First-principles data

According to PET-OMat-S (machine-learned potential), HgAgNi₈Hf₂ (space group Pmn2₁) ((2+2) SL) has a bulk modulus of 175 GPa. According to DFT-PBEsol, MnLi₂Br₂Cl₂ (space group Pmm2) ((2+2) SL) has a bulk modulus of 24 GPa. At the MACE-MPA-0+D3(BJ) (machine-learned potential) level, Sr₂BaTeSe₂ (space group Cc) shows a bulk modulus of 39 GPa. At the PET-OMAD-S (machine-learned potential) level, Ta3Nb3GaPt (space group R-3) (2 + 2 superlattice) shows a bulk modulus of 184 GPa. According to PET-OMAD-S (machine-learned potential), ZrHfSiGeSe₈ (space group P2) ((2+2) SL) has a bulk modulus of 83 GPa. At the MACE-MPA-0 (machine-learned potential) level, Zr2Ti2IrCu (space group Pmm2) (2 + 2 superlattice) shows a bulk modulus of 128 GPa. At the PET-MAD-S 1.6 (machine-learned potential) level, W₂TiTa (space group P4/mmm) ((1+1) SL) shows a bulk modulus of 199 GPa. According to PET-MAD-S 1.6 (machine-learned potential), GeSe₂ (space group I-42d) has a bulk modulus of 21 GPa. At the MACE-MPA-0 (machine-learned potential) level, Sn₂Ge₂SeSTe₂ (space group Pm) ((1+1) SL) shows a bulk modulus of 32 GPa. At the DFT (LDA) level, Pd2AlGa (space group P4/mmm) (1 + 1 superlattice) shows a bulk modulus of 178 GPa. At the PET-OMat-S (machine-learned potential) level, AlTaSi (space group Pmn2₁) ((2+2) SL) shows a bulk modulus of 148 GPa. According to PET-OMAD-S (machine-learned potential), LaCaTeSe (space group P4mm) ((2+2) SL) has a bulk modulus of 52 GPa.